Computed values

HSE06 predicts that Ga substituting for Hf near the a-HfO2/a-InGaZnO4 interface (1.7 Å from interface 2 in a-HfO2, coordinated by 6 O) (remark: one site in one model; involves a charge at which the stack's own anions bond to each other; this method missed its lab check) has a defect level (+1/-1) above EV of a-InGaZnO4 of 1.87 eV, a thermodynamic transition level (+1/-1), energy below the conduction band minimum of amorphous InGaZnO4 of 0.75 eV, a defect level (+1/-1) above EV of a-HfO2 of 1.39 eV and a thermodynamic transition level (+1/-1), energy below the conduction band minimum of amorphous HfO2 of 4.17 eV.

r2SCAN gives oxygen vacancy (V_O) close to the interface between amorphous SiO2 and amorphous InGaZnO4 (1.5 angstroms inside the SiO2 (amorphous) from interface 2) (remark: one site in one model; one charge is only metastable; includes a wider rearrangement of the stack; the carrier is trapped on other atoms nearby; the same calculation in HSE06 missed its lab check) a defect level (+1/0) above EV of a-InGaZnO4 of 2.01 eV.

HISS gives missing O atom with N added, near the boundary of amorphous Al2O3 on amorphous InGaZnO4 (1.5 angstroms inside the InGaZnO4 (amorphous) from interface 1) (remark: one site in one model; the defect moves or rebonds away from this site; the same calculation in HSE06 missed its lab check) a defect level (+4/+1) above EV of a-InGaZnO4 of 2.44 eV.